Simulation summary

According to r2SCAN+rVV10, SiGeS2Se2 (space group P-3m1, #164) has a bulk elastic modulus of 41 GPa.

According to GGA-PBEsol, RhPt2Zn (space group P4/mmm, #123) has a bulk elastic modulus of 244 GPa.

According to GGA-PBEsol, Rb3TlCl4 (space group I4/mmm, #139) has a bulk elastic modulus of 18 GPa.

According to GGA-PBEsol, YFe2SiP (space group I4mm, #107) has a bulk elastic modulus of 168 GPa.

According to GGA-PBEsol, Ga5AlAs2Sb4 (space group P3m1) has a bulk elastic modulus of 56 GPa.

According to GGA-PBEsol, La2NiGa (space group R3m, #160) has a bulk elastic modulus of 35 GPa.

At the PET-OMat-S (machine-learned potential) level, KLiPdCl6 (space group P312, #149) shows a bulk elastic modulus of 14 GPa.

At the HSE03+SOC level, K5AuO2Se (space group P4/mmm, #123) shows a bulk elastic modulus of 26 GPa.

At the DFT-LDA level, Si2Te3 (space group P-31m) shows a bulk elastic modulus of 35 GPa.

At the GGA-PBEsol level, Tl2PbI4 (space group C2/m, #12) shows a bulk elastic modulus of 12 GPa.

According to HSE06 hybrid DFT, Pb3Si5 (space group I-42m) has a bulk elastic modulus of 60 GPa.

According to EAM (force field), Ta2PtAl3 (space group R-3m, #166) (remark: doubtful: it relaxed to a cell whose proportions differ from the given one's by over 8%) has a bulk elastic modulus of 133 GPa.

According to PET-OMat-S (machine-learned potential), La2CuSiAl6 (space group P4mm, #99) has a bulk elastic modulus of 77 GPa.

At the GGA-PBEsol level, CsBeP (space group P6_3/mmc, #194) shows a bulk elastic modulus of 45 GPa.

According to PET-MAD-S 1.6 (machine-learned potential), LaAlBr6 (space group Fm-3m, #225) has a bulk elastic modulus of 34 GPa.

According to MACE-MPA-0+D3(BJ) (machine-learned potential), Al2SeSCl2 (space group P-1) has a bulk elastic modulus of 18 GPa.